Simulation summary

compound  symmetry  case  method  remark  result
Cd2Hg2Te3S  P1  under uniaxial strain of -1% in the [001] direction  HSE06  -  atomic volume 32.7 Å³ per atom
CoPd2  Immm  -  WC  -  magnetic moment 0.88 μB/atom
GeSb4S7  P-3m1  -  GLLB-SC  -  orientationally averaged effective hole mass (harmonic average) 0.587 mₑ
Y3Ru2Zn4  C2/m  (001)-plane biaxial strain: +1%  HSEsol  -  atomic volume 19.1 Å³ per atom
AgGaOS  P21/c  -  GW (G0W0 from r²SCAN)  -  threshold energy for strong absorption (10 per micrometer) 3.711 eV; reflectance at 589 nm 18.25 %; RI at 589 nm 2.492; Im(ñ) at 589 nm 0.014; RI at 193 nm 2.402; Im(ñ) at 193 nm 1.506
Ta2CrRu  P4/mmm  -  PET-OMat-S (machine-learned potential)  without LO-TO splitting  highest-frequency Γ mode without LO–TO splitting 281 cm-1
FeSbO4  I41md  (001)-plane biaxial strain: -2.4%  HSE06  -  theoretical VBM–CBM gap 2.83 eV
Mn4Pd8MgInBi2  C2/m  -  PBEsol  -  average DOS within approximately ±0.4 eV of the Fermi level 0.452 states/eV per atom; spin polarization near EF -19.39 %; maximum local spin moment 4.031 Bohr magnetons